Simulation summary

[hybrid DFT (HSE06)] stibnite Sb2S3 [Pnma], Na on Sb's site, on the 4c site with 6 S neighbours at a mean 2.84 Å: distance from the Na atom to its nearest neighbour, S (charge +2) = 2.69 Å, displacement of the Na atom from the lattice site (charge +2) = 1.70 Å, distance from the Na atom to its nearest neighbour, S (charge 0) = 2.80 Å, displacement of the Na atom from the lattice site (charge 0) = 0.69 Å, distance from the Na atom to its nearest neighbour, S (charge -2) = 2.80 Å, displacement of the Na atom from the lattice site (charge -2) = 0.28 Å